AlGa2As3 [Cmc21], (010) surface, 6.9 Å film by r²SCAN => ionization energy 5.4 eV
MgSeSrTe(11-20) surface [R3m, rhombohedral], d_slab = 8.7 Å by vdW-DF-cx => ionization energy 4.7 eV
CsCl-type caesium iodide(110) surface [Pm-3m, cubic], d_slab = 12.7 Å by HSE06 => ionization energy 5.6 eV; vs measured: CsI (Pm-3m): ionisation energy = 6.45 eV (photoelectric threshold)
aluminium tantalate(001) surface [C2/m, monoclinic], d_slab = 18.5 Å by PBE0@PBE => ionization energy 8.5 eV
Bi3SbTe6 [Pm], sheet, 1 layer by PBE+D3(BJ) => ionization energy 5.2 eV
O3SSc4Se2(100) surface [C2, monoclinic], d_slab = 4.4 Å by LDA => ionization energy 5.6 eV
AsBeK4P(11-20) surface [R3m, rhombohedral], d_slab = 5.7 Å by RPBE+D3 => ionization energy 1.9 eV
potassium lutetium tetrafluoride(11-20) surface [R-3m, rhombohedral], d_slab = 7.8 Å by HSE06 => ionization energy 9.3 eV